Computed values

Within r2SCAN, a film with its surfaces parallel to the (100) planes of HfSi (about 14 Å thick, with Sc for the outermost Hf) is found to have a N(E) within ~0.2 eV of EF of 0.408 states/eV per atom.
A (11-20) film of CoPdNi (about 8 Å thick, with Pt for the outermost Pd) was studied in r2SCAN, where its N(E) within ~0.2 eV of EF equals 0.872 states/eV per atom, its near-EF spin polarization equals -69.31 % and its highest spin magnetic moment among all atomic sites equals 2.168 Bohr magnetons.
A neutral Hf vacancy in HfN [P63/mmc] (36-atom cell, N-rich) was studied in PET-OMat-S (machine-learned potential), where its energy of formation equals -0.14 eV.
The (11-20) face of rhombohedral ordered Sn0.25Ge0.75 [R3m] (4.2 Å film, hydrogen-capped) was studied in SevenNet-l3i5 (machine-learned potential), where its surface energy γ relative to the bulk crystal and gas-phase H2 equals 0.501 J/m².
The (100) face of tetragonal Ni3Fe [I4/mmm] (3.5 Å film) was studied in PBE, where its N(E) within ~0.2 eV of EF equals 1.259 states/eV per atom, its near-EF spin polarization equals -68.66 % and its highest spin magnetic moment among all atomic sites equals 2.981 Bohr magnetons.
monoclinic HfTa2W3C6 [Pm] was studied in PBEsol, where its N(E) within ~0.4 eV of EF equals 0.359 states/eV per atom.
Within RPBE, W(Nb) in rhombohedral Au3NbSe3S [R3m] (1 in 4) (remark: doubtful: the moment doesn't fit the electron count, so bands are partly filled on this k-mesh) is found to have a net spin magnetisation per cell of 0.899 Bohr magnetons and a highest spin magnetic moment among all atomic sites of 0.482 Bohr magnetons.
Within PBEsol, a neutral Rh vacancy in CaRh2 [Fd-3m] (24-atom cell) is found to have a N(E) within ~0.4 eV of EF of 0.956 states/eV per atom.
orthorhombic TiMoWReS8 [Pmm2] was studied in optB88-vdW (remark: doubtful: it includes the strain energy of another functional's geometry), where its ΔH_mix relative to TiMo2ReS8 (Pmm2) and TiW2ReS8 (Pmm2) equals 2.068 meV per atom.
C(N) (site 1 of 2) in hexagonal BN [P-6m2] (5.56% C) was studied in r2SCAN+rVV10, where its net spin magnetisation per cell equals 1 Bohr magnetons and its highest spin magnetic moment among all atomic sites equals 0.228 Bohr magnetons.
Within PBE, V(Si)⁰ in Si-II (32-atom cell, from the pure elements) (remark: doubtful: it includes the strain energy of another functional's geometry) is found to have an energy of formation of 0.91 eV. As measured, Si (Fd-3m) has a vacancy formation energy of 3.6 eV (error 0.5 eV).
Within PBEsol, the (001) face of C54 TiGe2 (6.6 Å film) is found to have a mean nearest-neighbour distance of 2.639 angstrom, a film thickness measured between the outermost atomic centers of 4.583 angstrom and a minimum nearest-neighbour distance of 2.578 angstrom.
monoclinic Hf4TiC2N3 [Cm] was studied in r2SCAN, where its a-axis lattice constant equals 5.557 angstrom, its b lattice parameter equals 3.210 angstrom and its c equals 13.11 angstrom.
Within PBE, the (0001) surface of NbCo3 [P63/mmc] (6.2 Å film) is found to have a γ_surf of 2.66 J/m².
Within PBEsol, CdZrSb2 [P3m1] is found to have a ΔEf of -0.07 eV/atom.
Within PBEsol, trigonal InAuNiSn [P3m1] is found to have an a-axis lattice constant of 4.127 angstrom, a c of 5.207 angstrom, a crystallographic density Dx of 10.57 g/cc, a mean nearest-neighbour distance of 2.612 angstrom and a minimum nearest-neighbour distance of 2.596 angstrom.
Within HSE06, cubic ordered K0.5Rb0.5Au [Fm-3m] is found to have a calculated smallest valence-to-conduction band gap at the same k-point of 1.846 eV.
MgCdTe2 [P3m1] was studied in PBEsol, where its ΔEf equals -0.60 eV/atom.
A 2D sheet of hexagonal MoSSe [P6_3mc] (2 layers) was studied in r2SCAN (remark: doubtful), where its electron affinity equals 5.11 eV.
Within PBEsol, trigonal MgZn2O3 [P3m1] is found to have an a-axis lattice constant of 3.255 angstrom and a c of 15.52 angstrom.
Within PBE, B substituting for N in Zr2CN [P4/mmm] (1 in 8) is found to have an a-axis lattice constant of 3.305 angstrom, a c of 4.669 angstrom, a ⟨dNN⟩ (dopant site, 6-fold coordination) of 2.350 angstrom and a ΔV/V (per-atom volumes) of 1.234 %.
Within rigid-ion Morse (force field), the (0001) face of 1T-Li2MnO2 (15.7 Å film) is found to have a γ_surf of 0.69 J/m².
The (10-10) face of wurtzite InN (12.4 Å film) was studied in HSE06, where its calculated Eg equals 0.85 eV. When bulk InN (P63mc) is measured, the band gap is 0.7 eV (approximate).
The (100) surface of D022 VAl3 [I4/mmm] (7.5 Å film) was studied in PBE, where its mean nearest-neighbour distance equals 2.653 angstrom, its film thickness measured between the outermost atomic centers equals 5.784 angstrom and its minimum nearest-neighbour distance equals 2.591 angstrom.